Simulation summary

Calculations on Sn6SiO8 (F-43m, no. 216) with r2SCAN+rVV10 yield a ΔH_f of -1.72 eV/atom.
With DFT-r2SCAN, we obtain for Tl3TaO4 (P6_3/m, no. 176) a ΔH_f of -1.81 eV/atom.